DFT results

* bare Al(111) surface, ordered monolayer of the alcohol C12H26O (R-OH → RO* + ½ H2, R = dodecyl), grafting density 4.84 molecules/nm², 1 per simulation cell: r2SCAN+rVV10 on rev-vdW-DF2 geometries (remark: not checked against measurements) work function Φ of the uncoated substrate 4.21 eV
* bare Ir(111), ordered monolayer of the phosphonic acid C2H7O3P (R-PO(OH)2 → RPO3H* + ½ H2, R = ethyl), 5.24 molecules per nm², 1 per cell: r2SCAN+rVV10 on rev-vdW-DF2 geometries (remark: not checked against measurements) work function Φ of the uncoated substrate 5.64 eV
* bare Ta(110) surface, ordered monolayer of the phosphonic acid C7H9O3P (R-PO(OH)2 → RPO3H* + ½ H2, R = benzyl), grafting density 4.35 molecules/nm², 2 per simulation cell: optB88-vdW on rev-vdW-DF2 geometries (remark: not checked against measurements; noisy by about 0.05 eV) work function Φ of the uncoated substrate 4.99 eV
* bare Cu(100) surface, ordered monolayer of the thiol C11H22S (R-SH → RS* + ½ H2, R = undec-10-enyl), grafting density 4.51 molecules/nm², 2 per simulation cell: rev-vdW-DF2 (remark: not checked against measurements) work function Φ of the uncoated substrate 4.81 eV
* unmodified RuO<sub>2</sub> (110) surface, ordered monolayer of the amine C6H7N (R-NH2 → RNH2*, R = phenyl), grafting density 5.1 molecules/nm², 2 per simulation cell: optB88-vdW on rev-vdW-DF2 geometries (remark: not checked against measurements; r2SCAN+rVV10's magnetism here may be an artefact; noisy by about 0.05 eV) work function Φ of the uncoated substrate 5.75 eV